Computed values

* amorphous SnO2, reaction Sn-O + NH3 → Sn-NH2 + H-O of one molecule with one Sn-O bond, at one 2.06 Å bond picked as typical, with the attacked Sn bonded to 5 O, and the leaving O to 3 Sn at angles of 119° and 131° to the bond, with the molecule beside it, before it reacts: r²SCAN+rVV10 (remark: a learned potential made the glass; other bonds change too) Bader charge of the attacked Sn 2.55 e, Bader charge of the leaving O -1.30 e, Bader charge of the molecule's N -1.41 e, Bader charge of the transferred H 0.46 e